DFT results

KReO2F4 in P-421m | r2SCAN+rVV10 | energy above the convex hull: 0.0 meV atom⁻¹ | cohesive energy Ec: 4.72 eV per atom | ρ: 4.01 g/cc | formation energy per atom including spin-orbit coupling: -2.435 eV per atom
Bi2Te3 in C2/m, Zr on Bi's site, site 4i at 0.23 0 0.69 | r2SCAN+rVV10 with HSE06 band edges | (1+/0) level relative to the valence band maximum: 0.54 eV | (1+/0) level's depth below the conduction band minimum: 0.00 eV
(010) MoNi₃ surface in Pmmn, top layer half a layer of Ni, then MoNi | r2SCAN meta-GGA | mean of the two principal surface stresses (tension positive): 2.8 N/m
(112) Co₅Ni₂ surface in C2/m, top layer Co₅Ni₂, then Co₅Ni₂ | r2SCAN meta-GGA | local moment on the nickel atoms nearest the surface: 0.81 μ_B | local moment on the cobalt atoms nearest the surface: 2.02 μ_B
zircon (O₄SiZr), oxygen–silicon divacancy (VO–VSi) | HSE06 hybrid DFT (remark: v_O–v_Si(+2) can rearrange into a lower defect; the host may rearrange around v_O–v_Si(+2); v_O–v_Si can rearrange into a lower defect) | μ_spin(q = +2): 2 μ_B
(100) InPd₂Zr surface in Fm3̄m, top layer 2 Pd, then ZrIn | r2SCAN meta-GGA | work function φ: 4.5 eV
Ba2Mg(BO3)2 in R-3m, O vacancy | r2SCAN with HSE06 band edges | ZPL position for electron capture by a center of charge +1: 3.31 eV | Franck–Condon shift for electron capture at charge +1: 1.20 eV | ⟨ħω⟩ (e⁻ capture, initial q = +1): 84 meV | HR factor S, lower limit (e⁻ capture, charge state +1): 14.3 | classical CC-diagram barrier to nonradiative electron trapping by a defect of charge +1: 0.93 eV | vertical emission energy for radiative electron capture by the +1 state: 2.11 eV
MgPS₂Se in C2/m, H interstitial defect (Hᵢ), in the growth regime where the defect forms most readily | r2SCAN+rVV10 with HSE06 band edges | formation energy at the VBM for charge state +1: 0.09 eV | formation energy at the VBM for charge state 0: 2.18 eV | formation energy at the VBM for charge state -1: 3.74 eV
(001) BeH₄O₄P₂ surface in P4₁2₁2, top layer H, then P | r2SCAN+rVV10 | cleavage energy Ecl: 21.4 meV/Å² | mean of the two principal surface stresses (tension positive): 0.2 N/m
MgZnSe2 in P3m1, Zn vacancy | r2SCAN+rVV10 with HSE06 band edges | ZPL position for electron capture by a center of charge -1: 1.25 eV | Franck–Condon shift for electron capture at charge -1: 0.43 eV | ⟨ħω⟩ (e⁻ capture, initial q = -1): 30 meV | HR factor S, lower limit (e⁻ capture, charge state -1): 14.1 | classical CC-diagram barrier to nonradiative electron trapping by a defect of charge -1: 0.39 eV | vertical emission energy for radiative electron capture by the -1 state: 0.82 eV
(100) α-GeMg₂O₄ surface, top layer Mg, then 2 O | r2SCAN meta-GGA | energy of occupied surface states above the valence band maximum: 0.10 eV | mean of the two principal surface stresses (tension positive): -1.9 N/m
(110) NScZr₃ surface in Pm3̄m, top layer half a layer of Zr, then ScZrN | r2SCAN meta-GGA | work function φ: 3.3 eV